{"compound": "CsRbClI", "space_group": "R3m, #160", "method": "DFT-LDA", "conduction-band effective mass [mₑ]": 0.34}
{"compound": "barium lanthanum manganese oxide (Ba2La2MnO6)", "space_group": "I4/mmm, #139", "method": "vdW-DF-C09", "total magnetic moment per atom [μB/atom]": 0.36}
{"compound": "PbSiCTe", "space_group": "R3m", "system": "at 2 GPa", "method": "HSE06@PBE", "theoretical lowest direct bandgap [eV]": 0.897}
{"compound": "Sr2GaSbO6", "space_group": "Fm-3m, #225", "method": "RPBE", "conduction-band effective mass [mₑ]": 0.20}
{"compound": "Li4PbSe2I2", "space_group": "P4/mmm, #123", "method": "DFT (PBE)", "lattice constant a [Å]": 4.709, "unit cell dimension c [Å]": 11.49, "density ρ [g/cc]": 4.215, "average distance from each atom to its closest neighbor [Å]": 2.700, "minimum first-shell distance around I [Å]": 3.054, "longest center-to-vertex distance in the I coordination polyhedron [Å]": 3.330}
{"compound": "cadmium gallium tin oxide (CdGa2SnO6)", "space_group": "P-6m2, #187", "system": "P = 9 GPa", "method": "r2SCAN meta-GGA", "lattice constant a [Å]": 3.370, "unit cell dimension c [Å]": 12.07, "density ρ [g/cc]": 6.524, "average distance from each atom to its closest neighbor [Å]": 1.984, "average distance from the Ga site to its 6 nearest neighbors [Å]": 2.137}
{"compound": "InGa3Sb4", "space_group": "P-43m", "system": "-1.5% biaxial strain in the (111) plane", "method": "MACE-MPA-0 (machine-learned potential)", "strain energy [meV per atom]": 4.584, "average of the two in-plane principal stresses (tension taken as positive) [GPa]": -1.590}
{"compound": "hcp Ag", "system": "ε_biax = -3.6% in the (0001) plane, all other strains zero", "method": "r2SCAN meta-GGA", "theoretical bandgap [eV]": 0.00, "experiment": "unstrained Ag (Fm-3m): band gap 0 eV (a metal, no gap)"}